Calculations on a sheet of BiSb3Se4Te2 (Cm) (1 layer) with r2SCAN+rVV10 yield a valence band maximum below the vacuum level of 5.77 eV.